{"formula": "(010)-oriented gallium orthovanadate surface", "sg": "P2/c", "xc": "DFT (r2SCAN)", "surface energy per unit area [J m-2]": 0.7}
{"formula": "(211)-oriented Au7ZnAl2 surface", "sg": "I4/mmm", "xc": "DFT (r2SCAN)", "surface energy per unit area [J m-2]": 0.9}
{"formula": "(021)-oriented Fe6Ge5 surface", "sg": "C2/m", "xc": "DFT (r2SCAN)", "surface energy per unit area [J m-2]": 1.2}
{"formula": "(001)-oriented Li3MnNb4O12 surface", "sg": "P1", "xc": "DFT (r2SCAN)", "surface energy per unit area [J m-2]": 0.9}
{"formula": "(110)-oriented Li2CaGeSe4 surface", "sg": "I-42m", "xc": "DFT (r2SCAN)", "surface energy per unit area [J m-2]": 0.4}
{"formula": "(001)-oriented Sc3AsTe3 surface", "sg": "P2_1/m", "xc": "r2SCAN+rVV10", "surface energy per unit area [J m-2]": 0.4}
{"formula": "Ba3Sb2O8", "sg": "R-3m", "case": "(10-11) surface", "xc": "DFT (r2SCAN)", "surface energy per unit area [J m-2]": 0.6}
{"formula": "(10-13)-oriented Zr3Tc2Zn surface", "sg": "P-3m1", "xc": "DFT (r2SCAN)", "surface energy per unit area [J m-2]": 2.1}
{"formula": "(110)-oriented KInSe2 surface", "sg": "I-42d", "xc": "DFT (r2SCAN)", "surface energy per unit area [J m-2]": 0.3}
{"formula": "CuZnTe2", "sg": "I-42d", "case": "(211) surface", "xc": "r2SCAN+rVV10", "surface energy per unit area [J m-2]": 0.5}
{"formula": "(031)-oriented TaVMo surface", "sg": "Imma", "xc": "DFT (r2SCAN)", "surface energy per unit area [J m-2]": 3.4}
{"formula": "(210)-oriented HgGa2O4 surface", "sg": "Fd-3m", "xc": "DFT (r2SCAN)", "remark": "may be polar", "surface energy per unit area [J m-2]": 1.1}